Calculated properties

VCrFeGa [F-43m], Li substituting for Ga, 1 in 8 / PBEsol (remark: doubtful) / electronic density of states near the Fermi level (within about 0.4 eV) 0.696 states/eV per atom / spin polarization P close to the Fermi level -67.81 % / net spin magnetic moment per cell 17.53 Bohr magnetons / max. atomic spin moment ms 1.831 Bohr magnetons